Calculated properties

| formula | symmetry | case | theory | remark | result |
|---|---|---|---|---|---|
| Ba3SSe2 | C2/c | - | PBEsol | - | mass per unit volume 4.905 g/cm3; average distance from each atom to its closest neighbor 3.207 Å; a-axis length 7.935 Å; unit cell dimension b 13.74 Å; cell length c 7.928 Å; β (conventional cell) 109.5 deg |
| tetragonal silver cadmium iodide | I-42m | biaxially strained by +1.2% in the (100) plane | vdW-DF-cx | without LO-TO splitting | maximum zone-center phonon frequency (no LO-TO splitting) 151 cm-1 |
| rubidium hafnium chloride | R-3 | - | r2SCAN+D3(BJ)-ATM | - | static dielectric constant 6.7 |
| Hf2RuCu | Fm-3m | - | r2SCAN | - | average DOS within approximately ±0.2 eV of the Fermi level 0.680 states/eV per atom; ⟨vF⟩ 3.783 10⁵ m/s |
| Zn4MgSe2Te3 | I-4m2 | uniaxial strain ε = +2.4% along [001] | SevenNet-l3i5 (machine-learned potential) | - | strain energy Es 1.497 meV atom⁻¹; uniaxial stress (tension positive) 0.752 GPa |
| AgCuB2S4 | I-4 | biaxially strained by -1.2% in the (100) plane | PBEsol | without LO-TO splitting | maximum zone-center phonon frequency (no LO-TO splitting) 663 cm-1 |
| MoTa | C2/m | - | PBEsol | - | average DOS within approximately ±0.2 eV of the Fermi level 0.635 states/eV per atom; Drude plasma energy ħω_p averaged over directions 6.663 eV; direction-averaged resistivity scaling figure of merit (ρ0λ) 7.888 10⁻¹⁶ Ω m² |
| AlW2Ti3 | P4/mmm | - | PBEsol | - | cell volume per atom 15.7 Å^3/atom |
| TaYN2 | P63/mmc | - | HSE06 | - | single-crystal elastic constant C33 555.5 GPa; single-crystal elastic constant C44 185.1 GPa; Hill-averaged Poisson ratio 0.220; vL (polycrystal) 7.042 km s⁻¹; S-wave velocity of the polycrystalline material 4.221 km s⁻¹; elastic-constant Debye temperature TD 608.6 K |
| Zn3Sr2O5 | Immm | - | rigid-ion Morse (force field) | - | cell volume per atom 12.8 Å^3/atom |
| CuCsTe | P63/mmc | - | PBEsol+U | - | orientationally averaged effective hole mass (harmonic average) 0.192 m0 |
| Hf4Ge4Se3S | I4mm | - | LDA | - | cell volume per atom 17.5 Å^3/atom |
| Cd3PbS4 | Cm | under biaxial strain of +3% in the (100) plane, other dimensions fixed | MACE-MPA-0 (machine-learned potential) | - | lowest zone-centre optic mode frequency (negative when imaginary) 27.99 cm-1 |
| strontium disulfide | Immm | - | PBE0-1/3 | - | calculated direct gap Eg,dir 4.149 eV |
| AuRb2I | R-3m | - | PBEsol | - | single-crystal elastic constant C33 14.34 GPa; single-crystal elastic constant C44 8.96 GPa; Hill-averaged Poisson ratio 0.299; vL (polycrystal) 1.958 km s⁻¹; S-wave velocity of the polycrystalline material 1.049 km s⁻¹; elastic-constant Debye temperature TD 98.33 K |
| MnGa2S4 | I-4 | +3% biaxial strain in the (001) plane, other dimensions held | PBEsol | - | magnetic moment per atom 0.71 Bohr magnetons per atom |